First-principles data

Within DFT-r2SCAN, an In atom (bonded to 4 O; to 5 O without the defect; 3.42 Å from the defect) at interstitial H (charge +1; as a hydroxyl; nearest metals Zn at 2.5 Å, Zn at 2.6 Å, In at 2.8 Å, In at 2.8 Å and In at 3.2 Å) in a-InGaZnO (In:Ga:Zn = 2:1:2) (remark: not checked against measurements; a learned potential made the glass; includes a lasting rearrangement of the glass; without the cell's charged background, about 0.2 eV higher per unit of positive charge; with the core hole its sign may differ) is found to have an In 1s XPS binding energy shift (initial-state approximation) referenced to the mean of all In sites in the defect-free film of 0.16 eV and an In 1s BE shift (initial state only, same atom, defective minus pristine) of 0.05 eV.
Within PBE0-D3(BJ)/SMD//B3LYP-D4, the aqueous-phase hydrolysis of the Zr-O linkage by H₃O⁺ in the Zr(OH)₃-OZr(OH)₃ cluster representing ZrO₂ (hydrolysis in 1 M etchant with 6 extra explicit solvent waters) (remark: this method missed its lab check; the metal has fewer neighbors than in many solids, so may react far more easily than its film; the metal may hold too few waters; ωB97M-V's barriers on metals are below measured ones; forms with a further bridge, which can be much lower, were left out) is found to have an overall free-energy barrier ΔG‡ (25 °C, largest climb from the reactants or any earlier minimum) of 66.2 kJ/mol and a common logarithm of the transition-state theory (TST) rate per bond per second in 1 molar etchant at 25 °C of 1.2.
As at the coincidence boundary between Mo (001) and TiN (001) (substitutional on Mo (3.1 Å from the interface plane, one solute per 0.79 nm²), 8:9 commensurate cells, misorientation 45°, TiN strains -0.7% and -0.7%) was studied in DFT-r2SCAN (remark: not checked against measurements; an idealized interface, with no sites tried inside the TiN), where its ΔE_seg (bulk Mo substitutional reference, negative = exothermic segregation) equals -0.56 eV.
Within r²SCAN + harmonic transition-state theory, an In dangling bond (backed by two P and one O) near the interface of Al2O3 on In-terminated InP(001) (0.4 Å into the InP from interface 2, the lower cation-terminated (001) face of InP against Al2O3, total charge 0, reaction: In• + NH3 → In-NH2 + H) (remark: one path at one site in one model; the released atom ends up bonded, not free; only H's modes are counted, with one too many at the saddle; no tunnelling; not checked against measurements) is found to have a hydrogen/deuterium rate ratio of the back reaction at 125 °C of 1.3 and a hydrogen/deuterium rate ratio of the back reaction at 400 °C of 1.1.
Within DFT (LDA), the Ruddlesden–Popper (RP) compound Ca₅Zr₄O₁₃ (zero stress, Cmc2_1, axes of the ideal Ruddlesden-Popper cell with a ≤ b, single-domain, 0 K, clamped strain) (remark: not checked against measurements) is found to have a total (electronic + ionic) dielectric constant along a of 26.4, a zero-frequency dielectric constant for E ∥ b of 26.4 and an ε_c(0) of 29.3.
interstitial O at the 104° (2 3̄ 5)/(1̄ 0 1̄) asymmetric grain boundary in MnP-type NiSi (MLIP stability rank 3/156 (rank 1 most stable), solute coverage 0.79 atoms/nm²) was studied in DFT-PBEsol (remark: not checked against measurements; the solute changed the boundary's structure; may depend on the cell's size), where its E_seg (vs. most stable site in bulk NiSi, negative = bound) equals -1.90 eV.
Within r²SCAN ΔSCF, an O atom (neighbours Ga at 1.85 Å (which has 4 O), Ga at 1.94 Å (4 O), In at 2.14 Å (5 O)) in amorphous In-Ga-Zn oxide (In:Ga:Zn = 1:4:1) (defect-free, quenched sample 6) (remark: not checked against measurements; a learned potential made the glass) is found to have an O 1s chemical shift in binding energy, referenced to the average of all O sites in the defect-free film of 0.73 eV.
Within RPBE on r²SCAN geometries, vacancy-assisted Pd migration in Mo₃Al [#223] (substitutional on the Mo site, paired with V_Mo) (remark: not checked against measurements; an upper bound; activation energies built on it missed their lab check) is found to have a migration energy along [010] of 3.22 eV, an upper bound on the migration barrier for three-dimensional diffusion of 3.62 eV and a peak energy of the highest impurity–vacancy exchange step, measured from the most strongly bound impurity–vacancy pair of 2.33 eV.
Within ωB97M-V//ωB97X-D3(BJ), gaseous IrCp(vtms)(CO) (name: carbonyl(cyclopentadienyl)(vinyltrimethylsilane)iridium) (remark: not checked against measurements) is found to have a vertical ionization energy of 7.51 eV and an IE_ad of 6.87 eV.
Within PBEsol on HSE06 geometries, an Al–Ta defect pair (Al_Hf–Ta_Hf) in HfO₂ [#29] (charge -1, spin 1/2, about C1 symmetry, nucleus: O with 1 Al at 2.04 Å, 2 Hf at 2.15 to 2.28 Å and 1 Ta at 2.26 Å, 2.26 Å from the atom with the most spin) (remark: the electron may be partly the host's own) is found to have a Fermi contact hyperfine coupling a_iso of ¹⁷O of 0.64 MHz, an anisotropic part b of the ¹⁷O hyperfine interaction (A∥ = a_iso + 2b) of -3.89 MHz, a ¹⁷O quadrupolar coupling constant C_Q of -1.22 MHz and a Voronoi atomic spin population ρ of 0.039 electrons.
The reaction OH* + phenol → OPh* + H2O (surface group's replacement) on hydroxylated (010) surface of β-Ga₂O₃ with terminal and bridging OH densities of 5.8 and 5.8 nm⁻², respectively (A = 1.37 nm² per surface cell) was studied in rev-vdW-DF2//r²SCAN+rVV10 (remark: not checked against measurements), where its ΔE_ads before reaction (negative if bound) equals -0.90 eV, its ΔE_rxn from the separated reactants to the separated products equals -0.15 eV, its reaction energy at the most stable site found, from separated reactants to separated products equals -0.31 eV, its product-complex energy relative to the separated reactants (products adsorbed, not yet desorbed) equals -0.49 eV and its ΔE_des of the gaseous product equals 0.33 eV.
Within HSE06 on r²SCAN geometries, a Zn atom (bonded to 4 O; 3.56 Å from the defect) at interstitial H (charge +1; as a hydroxyl; nearest metals Ga at 2.4 Å, Zn at 2.6 Å, Zn at 2.7 Å, In at 2.7 Å and Ga at 3.0 Å) in amorphous In-Ga-Zn oxide (In:Ga:Zn = 2:1:3) (remark: such values missed their lab check; a learned potential made the glass) is found to have a zinc-67 quadrupolar coupling C_Q of 21.6 MHz.
Within DFT-r2SCAN, an O dangling bond (backed by one Si) with added H near the interface of SiO2 on Si(110) (model 2) (3.6 Å into the amorphous SiO2 from interface 2) (remark: one site in one model; this method missed its lab check) is found to have a d(O-H), q = 0 of 0.963 Å, a harmonic O-H bond-stretching frequency, q = 0 of 3770 cm^-1, an anharmonic ν(O-H), q = 0 of 3582 cm^-1, a harmonic ν̃(O–D) for defect charge 0 of 2744 cm^-1 and a ν_anh(O-D), charge 0 of 2645 cm^-1.
A C–vacancy defect pair (C_As–Vac_As) in zinc-blende GaAs (net magnetization 1 μB (q = -1), 0 μB (q = -2)) was studied in DD-r²SCAN + one-dimensional multiphonon theory with HSE06 coupling (remark: one charge is never the lowest (negative U); the pair isn't bound at some charges; one vibration describes it poorly; the carrier changes its orbital on the way; such values missed their lab check badly, and real capture can be far faster), where its σ_n(T = 300 K) for direct multiphonon capture of an electron at a defect of charge -1 equals 1.4e-16 cm².
Within LAK + defect scattering theory, C on Si's site near Si on Ti's site in Ti₅Si₃ [#193] (in place of one Ti atom on the 4d site) (remark: not checked against measurements; only the initial slope, as a whole at.% may add far less; probably only metastable against splitting into two defects) is found to have a Tr(Δρ_0)/(3c) (c → 0) of 113 μΩ cm per at.%.
Within PBEsol on HSE06 geometries, Al on Zr's site next to W on Hf's site in HfZrO4 [Pc] (polar orthorhombic phase, Hf and Zr in alternate (001) planes, charge -1, spin 1, about C1 symmetry, nucleus: W with 7 O at 2.02 to 2.27 Å, part of the defect and with the most spin) (remark: transition-metal guests' couplings missed their lab check; the orbital term is left out, and may be large; the isotropic part lacks core polarization) is found to have an axial hyperfine parameter b for ¹⁸³W (with A∥ = a + 2b) of 8.47 MHz.